DFT results

Calculations on a polar o-phase (Pca21) Hf0.5Zr0.5O2 (101) film with 8 layers of metal ions and vacuum on both sides (c-axis polarization, alternating hafnium and zirconium planes, HCl uptake of 1 per 37 Å² per side) with PBEsol on r²SCAN+rVV10 geometries (remark: not checked against measurements; includes the effect of the field from its faces' net charge; it may have no barrier to the lower form; only metastable) yield a slab energy in excess of the bulk crystal and free HCl at 0 K, divided by the total area of both surfaces of 0.730 J/m^2 and a relative energy (references: bulk monoclinic P21/c and free HCl, 0 K) of 265.0 meV per cation.
Calculations on a free-standing (001) film of 6 cation layers cut from polar orthorhombic (Pca21) ZrO2 (polar axis c, at -1.5% biaxial strain, bare, faces named by its polarization as cut) with HSE06 on r²SCAN+rVV10 geometries (remark: not checked against measurements; the film left that phase as it relaxed, and what it became depends on the search) yield a surface excess energy per unit area, averaged over both sides and referenced to the equally strained crystal of 1.220 J/m^2 and an energy relative to the unstrained bulk monoclinic (P21/c) phase of 409.9 meV per cation.
Calculations on an unsupported r-HfO2(111) film (R3, 5 cation layers) (hkl with respect to a = 5.1 Å, b = 5.1 Å, c = 5.1 Å, both surfaces with 1 adsorbed HF per 44 Å² supercell, surfaces named by the as-cut polarization direction) with one-shot HSE06 on r²SCAN+rVV10 orbitals and geometries (remark: not checked against measurements; the film left that phase as it relaxed, and what it became depends on the search) yield a slab energy in excess of the bulk crystal and free HF at 0 K, divided by the total area of both surfaces of 0.155 J/m^2 and a relative energy (references: bulk monoclinic P21/c and free HF, 0 K) of 253.6 meV per cation.
With PBEsol on r²SCAN+rVV10 geometries, we obtain for a (100)-cut slab of B1-GaN (Fm-3m) with 8 cationic layers and vacuum on both sides (2×2 supercell, 2 HF adsorbed on each surface per 36 Å² cell) (remark: not checked against measurements; the film left that phase as it relaxed, and what it became depends on the search) a slab energy in excess of the bulk crystal and free HF at 0 K, divided by the total area of both surfaces of -4.934 J/m^2, a ΔE vs. bulk WZ (P63mc) + free HF at 0 K of 188.5 meV per cation and a ΔE per adsorbed HF with respect to the clean film (negative when adsorption is favored) of -6.640 eV.